Calculated properties

## glassy InGaZnO$_4$, O atom (bonded to 1 In and 3 Zn; 3.41 Å from the defect) at an O vacancy (charge 0; the missing O was bonded to 2 In, 1 Ga and 1 Zn; nearest metals In at 1.8 Å, Zn at 1.9 Å, Ga at 2.2 Å, In at 2.7 Å and Zn at 3.2 Å)
r²SCAN results
remark: not checked against measurements; a learned potential made the glass; with the core hole its sign may differ
initial-state O 1s binding energy relative to the average for oxygen in the defect-free film: 0.26 eV
initial-state ΔBE(O 1s) vs. the same atom without the defect: 0.15 eV